DFT results

When titanium dioxide-B (+1.5% uniaxial strain along [001]) is calculated with r2SCAN meta-GGA, the static dielectric constant κ is 29.2. When unstrained TiO2 (rutile, P42/mnm) is measured, the static permittivity is 173 (single crystal, along the principal crystal axis).